We ran MACE-MPA-0 (machine-learned potential) on LiNiO2 (space group I41/amd) and found that its V/N is 8.7 Å³ per atom.
We ran r2SCAN+D4 on Sb (space group Fm-3m) and found that its DOS near E_F (about ±0.2 eV) is 0.671 states/eV per atom and its ⟨v_F⟩ is 14.43 10⁵ m/s.
When ordered Ge0.5Sn0.5O (space group P4mm) is calculated with LDA+U, the direction-averaged hole mass m_h (harmonic mean) is 1.071 m₀.
We ran DFT (LDA) on Hf2CoPtSi4 (space group Pm) (+1.5% biaxial strain in the (001) plane) and found that its DOS near E_F (about ±0.2 eV) is 0.420 states/eV per atom, its strain energy per atom is 4.280 meV per atom and its avg. in-plane stress (+ = tension) is 2.982 GPa.
When Li3V2CrO6 (space group C2/m) is calculated with DFT (r2SCAN), the largest atomic spin magnetic moment is 2.810 μB.
We ran GFN1-xTB (tight binding) on SnSi4C5 (space group R3m) and found that its V/N is 11.7 Å³ per atom.
When TaSnS2Se2 (space group P3m1) is calculated with rev-vdW-DF2, the theoretical density is 6.420 g cm⁻³, the mean nearest-neighbor separation is 2.580 Å, the lattice parameter along the a axis is 3.597 Å, the lattice parameter c is 12.04 Å and the average distance from the Ta site to its 6 nearest neighbors is 2.573 Å.
When Mg2CdSbCl3 (space group P4/mmm) is calculated with DFT-PBE (remark: doubtful), the DOS near E_F (about ±0.2 eV) is 0.016 states/eV per atom.